Calculated properties

| formula | space group | method | remark | result | experiment |
|---|---|---|---|---|---|
| KBeBO3 | C2/m | DD-RSH-CAM | - | theoretical electronic band gap 9.05 eV | - |
| K$_2$ZnF$_4$ | I4/mmm, No. 139 | r2SCAN meta-GGA | - | ε(0) 7.3 | - |
| RbHg2AsBr2 | Amm2, no. 38 | r2SCAN+rVV10 | - | magnetic moment per atom 0.00 Bohr magnetons per atom | - |
| Cd$_3$SCl$_4$ | P3m1, No. 156 | HSE06 hybrid DFT | - | theoretical electronic band gap 2.96 eV | - |
| BeS | P6$_3$mc, No. 186 | r2SCAN+rVV10 | - | theoretical electronic band gap 4.01 eV | BeS (F-43m): band gap 5.5 eV |
| HgZnI$_4$ | C2/c, No. 15 | vdW-DF-cx | - | theoretical electronic band gap 1.52 eV | - |
| LaGeBO$_5$ stillwellite | P3$_1$, No. 144 | r2SCAN meta-GGA | - | ΔE$_f$ -2.78 eV/atom | - |
| SrYSb | I4/mmm | r2SCAN+rVV10 | - | ΔE$_f$ -1.02 eV/atom | - |
| Li$_2$HgCl$_4$ | I$\bar{4}$2m, No. 121 | DFT (PBEsol) | - | maximum longitudinal piezoelectric constant e$_{33}$ 0.30 C m⁻²; largest d$_{33}$ over all crystal orientations 20.1 pC/N; g$_{33}$,max 317.2 mV m/N; maximum shear piezoelectric coefficient 46.2 pC/N; hydrostatic piezoelectric charge coefficient 0.0 pC/N; maximum thickness-mode coupling k_t² for longitudinal bulk acoustic waves 7.2 % | - |
| LiGeBr3 | Pna21 | HSE06 hybrid DFT | - | theoretical E$_g$^dir 3.85 eV | - |
| LaNb4O6 | P4/mmm | r2SCAN, from the Fermi surface | - | ⟨ħω_p⟩ 3.23 eV | - |
| Y2SnSbTe2 | P-4m2 | r2SCAN+rVV10 | - | theoretical density 6.70 g/cm³; energy relative to the most stable decomposition products 32 meV/atom; cohesive energy (E$_{coh}$) 4.56 eV/atom; electronic density of states at the Fermi level N(E$_F$) 0.33 per eV per atom | - |
| KAu(BrO$_3$)$_4$ | P1, No. 1 | r2SCAN meta-GGA | - | theoretical density 4.12 g/cm³; energy relative to the most stable decomposition products 270 meV/atom; cohesive energy (E$_{coh}$) 2.46 eV/atom | - |
| Cs2NaInCl6 | Fm-3m | r2SCAN+rVV10 | - | theoretical density 3.57 g/cm³; energy relative to the most stable decomposition products -21 meV/atom; cohesive energy (E$_{coh}$) 3.37 eV/atom | - |
| hexagonal La$_2$O$_2$S | - | HSE06 hybrid DFT | - | theoretical E$_g$^dir 4.45 eV | - |
| BaHoFe2O5 | P4/mmm | r2SCAN meta-GGA | 4f levels left out | theoretical E$_g$^dir 0.58 eV | - |
| BaCoIrGe$_2$ | I$\bar{4}$m2, No. 119 | phonons alone in PBEsol, at 300 K | - | electron MFP at 300 K 12.6 nm | - |
| Li$_2$CN$_2$ | I4/mmm, No. 139 | r2SCAN meta-GGA | - | theoretical density 1.54 g/cm³; energy relative to the most stable decomposition products -366 meV/atom; cohesive energy (E$_{coh}$) 4.83 eV/atom | density 1.51 g/cm³ (tetragonal) |
| LiH | Fm-3m | r2SCAN meta-GGA | - | magnetic moment per atom 0.00 Bohr magnetons per atom | - |
| NH3OF4 | R3 | BSE on r2SCAN | - | linear dichroism at the N 1s absorption edge 26.071 Mb; Bethe-Salpeter exciton binding energy E$_b$ of the first N 1s absorption peak 9.0 eV | - |
| Ba$_3$SnO$_3$Te | P6$_3$mc, No. 186 | r2SCAN meta-GGA | - | theoretical density 5.33 g/cm³; energy relative to the most stable decomposition products 88 meV/atom; cohesive energy (E$_{coh}$) 4.82 eV/atom | - |
| In3Te4I | Cm | r2SCAN+rVV10, averaged at 300 K | - | average hole effective mass 0.79 m_e | - |
| Li$_2$GeO$_3$ | P6$_1$, No. 169 | r2SCAN meta-GGA | - | magnetic moment per atom 0.00 Bohr magnetons per atom | - |
| Pd4Cu3In | P4/nmm | r2SCAN meta-GGA | - | ΔE$_f$ -0.28 eV/atom | - |